Simulation summary

crystal; system; functional; remark; result
freestanding (112)-oriented tetragonal Hf0.5Zr0.5O2 (P42/nmc) thin film with a thickness of 8 cation layers; Miller indices referred to a 3.6 × 3.6 × 5.2 Å cell, alternating Hf and Zr planes, 5 H2O adsorbed per 37 Å² cell on each surface; r²SCAN+rVV10; "this method missed its lab check; it may have no barrier to the lower form; rough, as the bare film leaves this phase; only metastable"; [E(slab + n H2O) − E(bare slab) − n E(H2O)]/n -1.212 eV
freestanding (001)-oriented monoclinic HfO2 (P21/c) thin film with a thickness of 2 cation layers; after adsorption of 2 H2O per 26 Å² on each of the two surfaces; one-shot HSE06 on r²SCAN+rVV10 orbitals and geometries; "the same calculation in r2SCAN+rVV10 missed its lab check; the bare film is only metastable"; [E(slab + n H2O) − E(bare slab) − n E(H2O)]/n -1.499 eV
free-standing (011) slab of polar orthorhombic (Pca21) ZrO2 with 8 cation layers; polar along c, 1 × (2 N in place of 3 O) on each face of the 38 Å² cell; one-shot HSE06 on r²SCAN+rVV10 orbitals and geometries; "not checked against measurements; includes the effect of the field from its faces' net charge; the bare film is only metastable"; reaction energy ΔE of the bare slab with NH3, giving off H2O, per 3 O removed and 2 N incorporated (ΔE < 0 favourable) 3.667 eV
a free-standing (0001) film of 6 cation layers cut from wurtzite (P63mc) ZnO; 2×2 cell, with 2 × (OH⁻ added on the positive face and H⁺ added on the negative face) per 36 Å² cell; PBEsol on r²SCAN+rVV10 geometries; "not checked against measurements; the bare film is only metastable"; H2O adsorption energy per pair of charges placed on the faces, relative to the clean slab (negative if exothermic) -2.694 eV